Computed values

an isolated pair of neutral Nb and Re atoms, lowest electronic state found, positive if the Re end is positive | scalar-relativistic r2SCAN | μ(R = 1.4 Å): -2.10 D | μ(R = 1.5 Å): -2.48 D | μ(R = 1.6 Å): -2.88 D | μ(R = 1.8 Å): -2.96 D | μ(R = 2 Å): -2.56 D
low-cristobalite SiO2(101) carrying 4.9 single silanol (≡Si–OH) sites per nm², etch step (*O)3Si(CH3) + H2O(g) → (*O)3Si(OH) + CH4(g) (H2O replacing CH3), 1.63 nm² cell | r2SCAN+rVV10 | vibrational zero-point correction to ΔE‡ with respect to the pre-reaction adsorption complex: -0.12 eV | ZPE correction to the transition-state energy relative to the separated reactants: -0.02 eV | change in zero-point energy upon adsorption, before reaction: 0.1 eV | zero-point energy correction to the reaction energy from separated reactants to separated products: 0.03 eV
gas-phase dissociative ionization e⁻ + Si(nBu)F3 → Si(nBu)F2⁺ + F + 2 e⁻ | B2GP-PLYP-D3(BJ)//ωB97X-D3(BJ) (remark: not checked against measurements) | Eth (thermochemical, 0 K): 13.97 eV
free-standing (101) slab of tetragonal (P42/nmc) HfO2 with 5 cation layers, indexed on a 3.6 × 3.6 × 5.2 Å cell, with 1 H2O taken up on each face per 45 Å² cell | r2SCAN+rVV10 (remark: not checked against measurements; sensitive to the arrangement of H; the k-mesh can miss a band edge) | ionisation potential averaged over the two faces: 6.94 eV | electron affinity E_vac − EC (avg. of both sides): 2.02 eV | theoretical VBM–CBM gap (counting any surface states): 4.92 eV
initially bare Si(100), with buckled dimers (p(2×2)), after adsorbing 5.1 Cl per nm², reaction Cl(g) → Cl(surface), 1.18 nm² cell | HSE06//r2SCAN+rVV10 (remark: r2SCAN+rVV10 missed its lab check on metals) | average reaction energy from zero to this coverage: -3.97 eV
amorphous Al2O3 with 7.2 OH/nm², reaction O-H* + SiMe2(C2H4CF3)(NMe2) → O-SiMe2(C2H4CF3)* + HNMe2 (SiMe2(C2H4CF3)(NMe2) = (dimethylamino)dimethyl(3,3,3-trifluoropropyl)silane), 1.11 nm² cell | ωB97M-V//r2SCAN+rVV10 (remark: r2SCAN+rVV10 missed its lab check on barriers; a higher saddle may lie on the way; one patch of a glass that a learned potential made; the saddle covers only part of the step; the slab has a lower form) | activation energy from the adsorbed state: 0.87 eV | ETS − E(separated reactants): -0.72 eV
an isolated pair of neutral V and Zr atoms, lowest electronic state found, spin-unrestricted | scalar-relativistic ωB97M-V (remark: unlike r2SCAN's) | N↑ − N↓ at 1.6 Å separation: 3
the (21-33) twin boundary in hcp Os | r2SCAN | minimum Os-Os distance: 2.48 Å
bare Mo(110), MoO2Cl2 adsorbed on a full inhibitor layer of benzenethiol (bound by PhSH → C6H5* + S* + ½ H2; 2.0 per nm²), less one molecule per cell,, 1.54 nm² cell | optB88-vdW//r2SCAN+rVV10 (remark: not checked against measurements) | molecular E_ads, negative for exothermic adsorption: -4.67 eV
MgO (Fm-3m), C on Mg's site | HSE06 | nearest-neighbour C–O distance, charge state -2: 1.35 Å | displacement of C from the lattice site in charge state -2: 1.51 Å
W(110)/m-HfO2(010)/W(110) stack with an interstitial O, 2.5 Å inside the electrode from interface 1, 9.4×10¹³ per cm² | r2SCAN (remark: one site in one model) | shortest bond length of the O atom, to W: 1.93 Å | Bader effective charge of the O atom (negative = electrons gained): -1.32 e
amorphous Si3N4 with 4.3 NH2 and 4.3 NH per nm², reaction N-H* + MoCl5 → N-MoCl4* + HCl at a full inhibitor layer of methanesulfonic acid (bound by MeSO3H + NH2* → CH3SO3* + NH3; 3.4 per nm²), less one molecule per cell,, 1.16 nm² cell | optB88-vdW//r2SCAN+rVV10 (remark: not checked against measurements; its edge-sharing tetrahedra may be unusually reactive; one patch of a glass that a learned potential made; the slab has a lower form) | ETS − E(separated reactants): -0.41 eV | activation energy from the adsorbed state: 0.77 eV | increase in TS energy caused by the inhibitor, relative to the uninhibited surface, each at its best site: 0.61 eV | E(adsorbed products) − E(separated reactants): -0.78 eV | ΔEr for non-interacting reactants going to non-interacting products: 0.31 eV
an extra Fe atom in amorphous SiO2, Fermi level at mid-gap | HSE06 on r2SCAN geometries (remark: not checked against measurements; a learned potential made the glass) | most stable charge state: 1 e
S vacancy near the interface between amorphous HfO2 and monolayer MoS2, HfO2 on top, 1.5 Å into the monolayer MoS2 from interface 1, total charge +1, reaction: H in the S vacancy → the vacancy + H on a nearby anion | r2SCAN+rVV10 + transition-state theory with a kT/h prefactor (remark: one path at one site in one model; not checked against measurements) | log10(k_forward [s⁻¹]), ZPE included, at 125 °C: -6.2 | log10(k_forward [s⁻¹]), ZPE included, at 400 °C: 1.8
thermal atomic layer deposition of MoSi2 from MoI4 followed by SiH2I2 on the Si-terminated (112) surface of tetragonal MoSi2, doses: 10 Pa for 2 s then 100 Pa for 10 s, with 5 s purges | a mean-field microkinetic model on rev-vdW-DF2 (worse than guessing on published processes) (remark: this model missed its lab check; growth from the precursor alone may be false; some by-products' volatility is assumed; saturation is unsure, as dense layers rebuild the surface; self-limited growth; the amount may depend on the film's assumed reach) | net per-cycle Mo growth at 200 °C: 5.8 atoms/nm² | net per-cycle Si growth at 200 °C: 10 atoms/nm² | net per-cycle Mo growth at 300 °C: 13 atoms/nm² | net per-cycle Si growth at 300 °C: 27 atoms/nm²
diamond (carbon), point defect Nb_{C}, in its lowest form at each charge | DD-r2SCAN | (+/0) level relative to the valence band maximum: 2.54 eV | linear pressure coefficient of ε(+1/0) − E_VBM: 4 meV/GPa | pressure coefficient of EC − ε(+1/0): 1 meV/GPa